ZrTaAu8 (P4/m)
functional: r2SCAN+SOC
remark: doubtful: it includes the strain energy of another functional's geometry
enthalpy of formation: -0.24 eV per atom

Hf2SnV2Te10 (#164)
functional: DFT (PBEsol)
remark: doubtful: it includes the strain energy of another functional's geometry
enthalpy of formation: -0.54 eV per atom

LaLuP2 (R-3m)
functional: DFT-LDA
remark: doubtful: it includes the strain energy of another functional's geometry
enthalpy of formation: -1.54 eV per atom

CsRb2AsO4 (#121)
functional: DFT (PBEsol)
enthalpy of formation: -1.67 eV per atom

Ni3In2Bi (#191), P6/mmm ordering, 33% unlike pairs
functional: DFT (PBEsol)
enthalpy of formation: -0.10 eV per atom

Y2Mn3RuSi4 (P-4m2)
functional: DFT-LDA
remark: doubtful: it includes the strain energy of another functional's geometry
enthalpy of formation: -0.68 eV per atom

Ba2OsCoO6 (#225)
functional: r2SCAN meta-GGA
remark: not the ground state; doubtful: the cell isn't fully relaxed
enthalpy of formation: -2.07 eV per atom

ZrBr2Cl (#38)
functional: N12
remark: doubtful: it includes the strain energy of another functional's geometry
enthalpy of formation: -1.47 eV per atom

ScZr2Ag3Al3 (#38)
functional: r2SCAN meta-GGA
enthalpy of formation: -0.32 eV per atom

Co2In (#12)
functional: MACE-MPA-0 (machine-learned potential)
enthalpy of formation: 0.21 eV per atom

Al4BP5 (#119)
functional: MACE-MPA-0 (machine-learned potential)
enthalpy of formation: -0.44 eV per atom

TaCr2BC (#26)
functional: DFT-LDA
remark: doubtful: it includes the strain energy of another functional's geometry
enthalpy of formation: -0.09 eV per atom